Computed values

Compound, Space group, Theory, Reflectance at a wavelength of 450 nm [%], Reflectance at a wavelength of 550 nm [%], Reflectance at a wavelength of 633 nm [%], Reflectance at a wavelength of 650 nm [%]
NiRuAl2 intermetallic, No. 123, r2SCAN, 45, 53, 56, 55
WNi4Ru intermetallic, No. 216, r2SCAN, 64, 67, 67, 67
BaCaLa2Rh intermetallic, No. 123, r2SCAN, 48, 51, 53, 53
CePd2Zn3 intermetallic, No. 191, r2SCAN, 43, 57, 63, 64